Within HSE06 on r2SCAN geometries, an O atom (bonded to 1 In and 3 Zn; 2.41 Å from the defect) at an O vacancy holding two H (charge 0; as two H on metals; the missing O was bonded to 3 In and 1 Zn; nearest metals In at 1.7 Å, Zn at 2.3 Å, In at 2.4 Å, In at 2.7 Å and In at 3.6 Å) in In-Zn-O in the amorphous phase (In:Zn at. ratio 1:3) (remark: such values missed their lab check; a learned potential made the glass) is found to have a ¹⁷O NMR quadrupolar coupling parameter C_Q of 3.14 MHz.
thermal ALD of ruthenium on a Ru(0001) surface from Ru(hfac)2(CO)2 (hfac = hexafluoroacetylacetonate) followed by NH3 (doses: 10 Pa for 2 s then 100 Pa for 10 s, with 5 s purges, hfac: hexafluoroacetylacetonate) was studied in a mean-field microkinetic model on optB88-vdW//rev-vdW-DF2 (worse than guessing on published processes) (remark: this model missed its lab check; the model has no sink for the precursor's carbon, so any that stays limits growth; no growth of Ru, with solid C favoured; that may be false, as this functional puts deposition too far uphill), where its net number of Ru atoms deposited per unit area per cycle at 100 °C equals 0.00 atoms/nm², its net number of Ru atoms deposited per unit area per cycle at 200 °C equals 0.00 atoms/nm² and its net number of Ru atoms deposited per unit area per cycle at 300 °C equals 0.021 atoms/nm².
An O atom (bonded to 2 In and 1 Zn; 1.90 Å from the defect) at interstitial H (charge +1; as a hydroxyl; nearest metals Zn at 2.5 Å, Zn at 2.5 Å, In at 2.6 Å, In at 2.7 Å and In at 2.8 Å) in amorphous In-Ga-Zn oxide (In:Ga:Zn = 1:3:2) was studied in LAK on r2SCAN geometries (remark: such values missed their lab check; a learned potential made the glass), where its ¹⁷O NMR quadrupolar coupling parameter C_Q equals 3.56 MHz.
Within ωB97M(2) with measured sublimation enthalpies and rev-vdW-DF2's formation energy of the solid, the reaction 2 Ni(PF3)4(g) + 3 AlI3(g) + 9/2 H2(g) → Ni2Al3(s) + 8 PF3(g) + 9 HI(g) (remark: the same calculation in ωB97M-V missed its lab check) is found to have a ΔH(298 K) of reaction of 13.01 eV.
the gas-phase dissociation Ru(CO)4(py) → Ru(CO)3(py) + CO (py: pyridine) was studied in r2SCAN-D4//ωB97X-D3(BJ) (remark: not checked against measurements), where its bond strength (BDE, 0 K) equals 1.32 eV.
Zr on Al's site in InAlP2 (P-4m2) was studied in DFT-HSE06 (remark: this method missed its lab check on levels), where its zero-phonon line for hole capture in charge state 0 equals 1.47 eV, its lattice relaxation energy for hole capture by the 0 charge state equals 0.14 eV, its average phonon energy ⟨ħω⟩ for hole trapping at a defect of charge 0 equals 38 meV, its lower bound on the Huang–Rhys factor S for hole capture in charge state 0 equals 3.8, its classical NMP hole-capture barrier (initial charge state 0) equals 3.03 eV and its emission peak energy for radiative hole capture in charge state 0 equals 1.32 eV.
An O atom (in HO2; bonded to O, and to Sn of the surface; accepting an H bond from O) of the adsorbed product of the step OH* + H2O2 → OOH* + H2O on hydroxylated rutile SnO2(110) (OH_t 4.7 nm⁻², OH_br 4.7 nm⁻²) (adsorbed at an areal density of 0.78/nm²) was studied in r2SCAN on r2SCAN+rVV10 geometries (remark: the product may have lower forms), where its ground-state QTAIM charge of O equals -0.61 e, its QTAIM charge of O in the presence of the core hole, including the hole's charge equals -0.30 e and its gain in QTAIM electron population of the adsorbate due to the core hole (exaggerates the charge transfer) equals 0.36.
Within DD-RSH-CAM, Ta_i in InAl3P4 (P-43m) (alloy with an ordered atomic arrangement) (remark: a lower state may be missing; spin-orbit coupling matters here, and is left out; less sure for a partly filled d or f shell; a charge may not be stable; this method missed its lab check) is found to have an E(+4/+2) - E_VBM of 0.21 eV and an E_CBM - E(+4/+2) of 2.33 eV.
Within DFT-PBEsol, sphalerite-structure GaN:(Li,Ta) with 16.7 at.% Li and 16.7 at.% Ta relative to all cations (fully relaxed, single Ga32Li8Ta8N48 SQS) (remark: not checked against measurements) is found to have a unit-cell parameter a of 4.563 Å.
Within harmonic transition-state theory on r2SCAN+rVV10//rev-vdW-DF2, dissociation of adsorbed Si2H6 into SiH3SiH2* and H* on the Ru/Si-terminated (110) surface of CsCl-type RuSi at an extra Si precoverage of 14.4 nm⁻² (simulation cell of 0.97 nm² in the surface plane) (remark: the same calculation in rev-vdW-DF2 missed its lab check on clean surfaces' barriers; the surface itself rearranges) is found to have a log10 of the reverse reaction rate per site in s⁻¹ at unit coverages and 300 °C of 3.8.
Within r2SCAN+rVV10, a top Ti atom (originally bonded to 5 O) carrying 3 acnac (the surface has 3 H on its O atoms; acnac = 4-iminopent-2-en-2-olate) on clean (110) facet of rutile-structured TiO2 (lateral cell area of 1.15 nm²) (remark: a state may be metastable; crowded by its periodic images; sensitive to the slab's thickness) is found to have a net Bader charge on the Ti atom of 2.34 e, a total Bader charge on the ligands of -1.57 e, an outward displacement of the Ti atom of 3.40 Å, a minimum Ti-surface bond length of 1.91 Å and a no. of Ti-surface bonds left of 1.
Interstitial Co at the extrinsic stacking fault on (111) in Ge (Fd-3m) (charge state +1) was studied in DFT-r2SCAN, where its Co magnetic moment at the lowest site in or adjacent to the fault equals 1.76 μB and its local magnetic moment on Co in the bulk-like region away from the fault equals 1.76 μB.
Within r2SCAN+rVV10, the reaction Si-O + HCl → Si-Cl + H-O of one molecule with one Si-O bond in amorphous SiOCN with 11% H (modelled as Si40O40N18C10H14) (at one 1.6 Å bond picked as typical, with the attacked Si bonded to 4 O, and the leaving O to 2 Si at an angle of 142° to the bond, in the product) (remark: the glass is a bond-switching model; the attacked bond doesn't fully break) is found to have a Bader charge on the attacked Si atom of 3.20 e, an AIM charge on the departing oxygen atom of -1.56 e, a q_Bader(Cl of the molecule) of -0.75 e and a Bader effective charge of the H atom that undergoes transfer of 0.68 e.
An O atom (bonded to 1 In and 3 Zn; 3.52 Å from the defect) at interstitial H (charge -1; as a hydroxyl; nearest metals Zn at 2.5 Å, Zn at 2.7 Å, In at 2.8 Å, In at 2.8 Å and In at 3.0 Å) in In-Zn-O in the amorphous phase (In:Zn at. ratio 1:1) was studied in LAK on r2SCAN geometries (remark: such values missed their lab check; a learned potential made the glass; it may ionize in a larger cell; metals trap two of the electrons, and in HSE06 such forms are almost never as stable as charge +1), where its ¹⁷O NMR quadrupolar coupling parameter C_Q equals -3.10 MHz.
Within r2SCAN ΔSCF on r2SCAN+rVV10 geometries, a C atom (bonded to 2 H, O and C) of intact adsorbed BuOH on surface-hydroxylated m-ZrO2(-111) (4.5 OH_br/nm²) (adsorbed at an areal density of 0.75/nm²) (remark: its lab check passed, but had no case like this; a bond of the surface opens) is found to have an EB(C 1s) (adsorbate-free surface E_vac = 0, calibrated to one experimental line) of 291.11 eV.
Within r2SCAN+rVV10, the ligand transfer F* + In(CH3)3 → CH3* + InF(CH3)2, which hands CH3 to a top Mg atom (originally bonded to 5 F) on MgF2(110) (1.58 nm² cell) (remark: the ligand ends on another atom) is found to have a zero-point energy correction to the reaction energy, from separated reactants to separated products of -0.03 eV.
Within RPBE, Ca diffusion within the Σ5 symmetric tilt grain boundary with (310) boundary plane and [001] tilt axis in fcc Rh (remark: the same calculation in r2SCAN missed its lab check) is found to have an activation energy for diffusion along [001] (including any defect formation energy) of 2.65 eV, an activation energy for diffusion along [1-30] (including any defect formation energy) of 2.95 eV, an activation energy in the easiest direction minus the bulk value of -0.25 eV and a Qgb,min − Q_bulk + E_seg of -1.95 eV.
Within r2SCAN+rVV10, the reaction O-H* + SiMe3(NHSiMe3) → O-SiMe3* + SiMe3(NH2) (first ligand exchange) on InGaZnO4 (amorphous, OH coverage 6.9 nm⁻²) (periodic cell with a 1.16 nm² cross section) (remark: one patch of a glass that a learned potential made) is found to have a newly formed Si–O bond distance in the final state of 1.67 Å.
The v_N–S_N center in wurtzite AlN (P6_3mc) (charge -1, spin 1/2, about C1 symmetry, nucleus: Al with 3 N at 1.93 to 1.95 Å, 2.91 Å from the atom with the most spin) was studied in r2SCAN on HSE06 geometries, where its quadrupole coupling constant CQ(²⁷Al) equals -5.26 MHz and its N↑ − N↓ in the atom's Voronoi cell equals 0.149 electrons.
An ordered monolayer of the phosphonic acid C7H9O3P (R-PO(OH)2 → RPO3H* + ½ H2, R = benzyl) on pristine (110) facet of Mo (Γ = 3.58 molecules nm⁻², 1/cell) was studied in rev-vdW-DF2, where its number of adsorbate–surface bonds averaged over the molecules equals 3 per molecule and its average O(molecule)–Mo(surface) bond distance equals 2.25 Å.
Within DFT-HSE06, Se on As's site in Al8SbAs7 (F-43m) (an ordered alloy, on the 24g site with 4 Al neighbours at a mean 2.47 Å) (remark: this method missed its lab check) is found to have a highest stable charge state of 1 e and a lowest stable defect charge state of 0.00 e.
The etch step F2(g) → F (on a further H) + F (on a further Si), with the surface's N-Si and Si-N and N-H and Si-N parted, which frees HF, with the surface's N-Si, N-Si and N-N formed (the first reaction of F2 near the Si-N back bond (to *NH) of (*N)2(*NH)SiF) on a-Si3N4 with coverages of 4.3 nm⁻² for F and 4.3 nm⁻² for NH (at a site with one Si that starts bonded to F at 1.59, N at 1.69, N at 1.80 and N at 1.84 Å, 1.16 nm² cell) was studied in rev-vdW-DF2//r2SCAN+rVV10 (remark: not checked against measurements; its edge-sharing tetrahedra may be unusually reactive; one patch of a glass that a learned potential made; one site of one small amorphous model; other bonds change too; the surface is metastable, as it has a lower form), where its reaction energy from separated reactants to product equals -3.64 eV.
Within optB88-vdW//rev-vdW-DF2, the elementary step SiH2Cl2* → SiHCl2* + H* on CoSi2(111) (Si termination) with N,N'-diisopropylacetamidinate pre-adsorbed at 1.3 per nm² (1.49 nm² cell, iPr-amd: N,N'-diisopropylacetamidinate) (remark: the same calculation in rev-vdW-DF2 missed its lab check on clean surfaces' barriers; the clean surface's cell may differ in width; the clean surface's value is doubtful; it binds differently on the clean surface) is found to have a transition-state destabilisation relative to the clean surface, both energies referenced to the gas (positive = less stable) of 0.44 eV.
Within DFT-r2SCAN, Mo on Ga's site in beta-Ga2O3 (C2/m) (on the Ga site with 4 O neighbours at a mean 1.84 Å, net spin 0 μB at charge +3 and 1 μB at charge +2, in a metastable form at charge +2) (remark: such values missed their lab check) is found to have a spectral width of the emission at T = 0 K (e⁻ capture, initial q = +3) of 0.46 eV.
Vanadium on the silicon site neighboring beryllium on the silicon site in 4H-SiC (P6_3mc) (4H polytype, charge -2, spin 1/2, on the hexagonal site of Si and the quasi-cubic site of Si, about Cs symmetry, nucleus: C with 2 Si at 1.83 Å, 1 V at 1.85 Å and 1 Be at 1.96 Å, 1.85 Å from the atom with the most spin) was studied in r2SCAN on HSE06 geometries (remark: in a test radical the isotropic part was over 25% off the all-electron value), where its ¹³C Fermi contact term a equals -25.6 MHz and its dipolar part of the ¹³C hyperfine interaction, (A∥ − A_iso)/2 equals -3.71 MHz.
the transition structure of aqueous-phase Al-P bond cleavage in AlCl2(H2O)-PH2, a cluster representing AlP, by OH⁻ (3 further explicit waters, etchant at 1 mol/L, hydrolysis; at this point: Al-P breaks and H transfer) was studied in ωB97M-V/SMD//B3LYP-D4, where its WBI of the Al–P bond to the leaving group equals 0.29, its IAO charge on the central Al atom equals 1.15 e and its IAO partial charge of the leaving phosphorus atom equals -0.63 e.
Within harmonic transition-state theory on RPBE//rev-vdW-DF2, Al(C2H5)3* ⟶ Al(C2H5)2* + C2H5* on Al/Sc-terminated Al3Sc(111) with an I areal density of 5.2 atoms per nm² (simulation cell of 1.16 nm² in the surface plane) (remark: the saddle has no imaginary mode on a rigid slab; any barrier to entering the layer is left out; may be too fast, as any rise to the separated fragments isn't counted) is found to have a log10 of the unblocked reaction probability per gas-surface encounter at 300 °C (no blocking by the layer) of -16.1.
An In atom (neighbours O at 2.02, 2.27, 2.27 and 2.30 Å; H at 1.77 Å; nearest metal In at 3.01 Å; 1.77 Å from the defect) at an O vacancy holding one H (charge -1; as H on metal; the missing O was bonded to 3 In and 1 Zn; nearest metals In at 1.8 Å, In at 2.3 Å, Zn at 2.7 Å, In at 3.7 Å and In at 3.8 Å) in In-Zn-O in the amorphous phase (In:Zn at. ratio 2:1) was studied in DFT-r2SCAN (remark: not checked against measurements; a learned potential made the glass; it may ionize in a larger cell; metals trap two of the electrons, and in HSE06 such forms are almost never as stable as charge +1; without the cell's charged background, about 0.2 eV higher per unit of positive charge; with the core hole its sign may differ), where its In 1s BE shift (initial state only) vs. mean In BE of the defect-free film equals 0.51 eV and its initial-state chemical shift of the In 1s XPS binding energy from the same atom's defect-free value equals 0.42 eV.
an adlayer of atomic Cu on Al/Cu-terminated θ-CuAl2(101) (simulation cell of 1.41 nm² in the surface plane) was studied in r2SCAN+rVV10//rev-vdW-DF2 (remark: not checked against measurements; lies above a mixture of thinner and denser layers in rev-vdW-DF2), where its integral formation energy per adsorbate at 2.1 nm⁻², Cu(s) reference equals -0.06 eV.
Within DD-PBE0 on HSE06 geometries, N on O's site next to a vacancy of Y in cubic Y2O3 (Ia-3) (charge 0, spin 1, on the Y site with 6 O at a mean 2.28 Å, about C1 symmetry, nucleus: N with 1 O at 1.26 Å and 2 Y at 2.70 to 2.75 Å, part of the defect and with the most spin) is found to have an isotropic hyperfine parameter A_iso of ¹⁴N of 22.7 MHz, a dipolar hyperfine coupling T of ¹⁴N (A∥ = A_iso + 2T) of -18.5 MHz, a ¹⁴N nuclear quadrupole coupling constant of 2.01 MHz and a N↑ − N↓ in the atom's Voronoi cell of 1.347 electrons.
Within DFT-r2SCAN, an O atom (bonded to 3 Ga; 3.62 Å from the defect) at an O vacancy holding one H (charge -1; as H on metal; the missing O was bonded to 1 In and 2 Ga; nearest metals Ga at 1.7 Å, In at 1.9 Å, Ga at 2.1 Å, Ga at 3.1 Å and Ga at 3.6 Å) in In-Ga-O in the amorphous phase (In:Ga at. ratio 1:5) (remark: not checked against measurements; a learned potential made the glass; metals trap two of the electrons, and in HSE06 such forms are almost never as stable as charge +1; without the cell's charged background, about 0.2 eV higher per unit of positive charge; with the core hole its sign may differ) is found to have an O 1s BE shift (initial state only) vs. mean O BE of the defect-free film of -0.33 eV and an initial-state chemical shift of the O 1s XPS binding energy from the same atom's defect-free value of -0.21 eV.
Within DFT (LDA), polar orthorhombic (Pca21) HfO2 with Sr on 6.25% of the cation sites and Ta on 12.5% of the cation sites (stress-free, one quasi-random Hf26Ta4Sr2O64 cell) (remark: not checked against measurements) is found to have a computed VBM–CBM gap (counting any defect levels) of 3.56 eV.